DFT results

DFT-r2SCAN run on Sc4MnPt5 (P4/mmm) finished: ħω_p = 6.19 eV, root mean square (RMS) electron velocity on the Fermi surface = 7.32 ×10⁵ m/s, ρλ = 9.73 ×10⁻¹⁶ Ω m², lowest plasma frequency ωp = 5.61 eV, highest plasma frequency ωp in any direction = 6.47 eV, electrical resistivity times electron mean free path (ρ·λ) for transport along the best axis = 9.04 ×10⁻¹⁶ Ω m²
DFT-r2SCAN run on BaZn₃As₃ (Pm3̄n) finished: unscreened free-electron (Drude) plasma energy = 3.56 eV, position of the lowest plasmon resonance = 12.69 eV, solar-weighted absorptance of an optically thick sample = 63 %, daylight transmission at 10 nm thickness = 60 %, mean interband ε″ (800–2500 nm) = 8.7
DFT-r2SCAN run on KScMo₂O₈ (P3̄m1) finished: in-plane electron effective mass m*ab = 1.0 mₑ, me* along c = 5.7 mₑ
DFT-r2SCAN run on VCrFeAl (F4̄3m) finished: average partial charge on vanadium by Bader partitioning = 0.74 e, average partial charge on chromium by Bader partitioning = -0.35 e, average partial charge on iron by Bader partitioning = -1.62 e, average partial charge on aluminum by Bader partitioning = 1.24 e
DFT-r2SCAN run on MgHf₃In₄ (Pmna) finished: ε″ (interband, 0.5 eV) = 61, ε″ (interband, 0.75 eV) = 49, ε″ (interband, 1 eV) = 43, ε″ (interband, 1.25 eV) = 35, ε″ (interband, 1.5 eV) = 29, ε″ (interband, 2 eV) = 24
DFT-r2SCAN run on Ti₂CoIrSb₂ (Pm) finished: electron effective mass along a = 1.7 mₑ, b-axis electron effective mass = 2.6 mₑ
DFT-r2SCAN run on Nb₂Pd₉Ga (P4/mmm) finished: mean interband ε″ (800–2500 nm) = 37
DFT-r2SCAN run on Pd₆Cu₅Ge (Immm) finished: ε″ (interband, 3 eV) = 9.9, ε″ (interband, 5 eV) = 5.6
DFT-r2SCAN run on ZrW6Mo5 (Immm) finished: ε″ (interband, 3 eV) = 22, ε″ (interband, 5 eV) = 22
DFT-r2SCAN run on La₂Mg₄PdPt (Amm2) finished: first-neighbor distance r(Mg–Pt) = 2.80 Å, first-neighbor distance r(Mg–Pd) = 2.81 Å, first-neighbor distance r(La–Pd) = 2.95 Å, first-neighbor distance r(La–Pt) = 2.99 Å
DFT-r2SCAN run on PdPtAg₄ (Pmmm) finished: enthalpy of formation = -0.04 eV per atom
DFT-r2SCAN run on VMoRu₂ (P4/mmm) finished: 3d orbital population per V atom (occupied states) = 3.8, normalized first moment of the occupied V 3d projected density of states about EF = -3.13 eV, 4d orbital population per Mo atom (occupied states) = 5.1, normalized first moment of the occupied Mo 4d projected density of states about EF = -2.70 eV, 4d orbital population per Ru atom (occupied states) = 7.2, normalized first moment of the occupied Ru 4d projected density of states about EF = -3.25 eV
r2SCAN+rVV10 run on C12H15Cl2NO4 (P-1) finished: effective hole mass along a direction 14 degrees from the crystallographic b axis = 5.2 mₑ, hole mass 19° off the bc-plane normal = 13 mₑ
DFT-r2SCAN run on NaGaNb(PO₄)₃ (R3c) finished: first-neighbor distance r(P–O) = 1.50 Å, first-neighbor distance r(Ga–O) = 1.92 Å, first-neighbor distance r(Nb–O) = 1.95 Å, first-neighbor distance r(Na–O) = 2.35 Å
DFT-HSE06 run on CsBSe2 (C2/c) finished: calculated band gap = 3.29 eV
DFT-r2SCAN run on VCo₃ (P6₃/mmc) finished: NN Co–Co separation = 2.43 Å, first-neighbor distance r(V–Co) = 2.45 Å